First-principles data

Ga2Ge2O7 (C2/m) by HSE06 → energy of formation -1.75 eV per atom
CuInSSe (Cc) by HSE06 → energy of formation -0.62 eV per atom